Computed values

Crystal, Space group, Theory, Result
CrB-type HfAl, Cmcm, r2SCAN, bulk modulus K 124 GPa
"Fm-3m Cu(100) on Pnma Ir2Si(100), fit 3", -, r²SCAN+rVV10, ideal work of separation (W_sep) 3.64 J/m²; shortest nearest-neighbour distance across the interface 2.33 Å; contact potential -0.0981 eV